{"formula": "Rb2Ag2TeS", "sg": "Pmma", "xc": "HSE06+D3", "E_f [eV atom⁻¹]": -0.72}
{"formula": "SrCdPF", "sg": "P4/nmm", "xc": "r2SCAN+rVV10", "density ρ [g cm⁻³]": 5.22, "energy relative to the most stable decomposition products [meV atom⁻¹]": 31, "cohesive energy E_c [eV atom⁻¹]": 3.97}
{"formula": "TiW2Au(221) slab", "sg": "P42/mmc", "xc": "r2SCAN meta-GGA", "surface energy γ [J m-2]": 2.65}
{"formula": "Zr5Si4", "sg": "P63/mcm", "case": "interstitial O", "xc": "r2SCAN meta-GGA", "binding energy E_b of one inserted O atom [eV]": 2.66, "volume occupied by a single inserted O atom [Å³]": 8.7, "change in total magnetization of the cell upon insertion of one O atom [Bohr magnetons]": 0.00}